First-principles data

Niobium on the aluminum site in L21 TiAlRu₂ (12.5% Nb) was studied in DFT-r2SCAN (remark: doubtful), where its N(E) within ~0.4 eV of E_F equals 0.557 states/eV per atom.

the Al1 As2 Ga1(010) surface [#26] (13.8 Å film) was studied in DFT-PBE, where its calculated minimum vertical band gap equals 1.390 eV.

Within revPBE, the half-Heusler NbRuSb(110) surface (8.7 Å film) is found to have a conduction band minimum below the vacuum level of 3.75 eV.

the In1 La1 Rh2 Sb1(100) surface [#107] (6.6 Å film) was studied in PET-OMat-S (machine-learned potential), where its E_surf equals 0.99 J/m².

Al1 N2 Sc1 [#59] was studied in PET-OMAD-S (machine-learned potential), where its atomic volume equals 9.8 A^3/atom.

the As2 Ga1 In1(112̄0) surface [#156] (8.3 Å film) was studied in DFT-PBE, where its conduction band minimum below the vacuum level equals 3.84 eV.

Within DFT-PBEsol, a 2D slab of As2 S3 [#14] (2 layers) is found to have an IP of 5.77 eV.

Within DFT (LDA), the Hf1 N2 Ti1(101̄0) surface [#164] (7.9 Å film) is found to have an electron work function of 4.31 eV.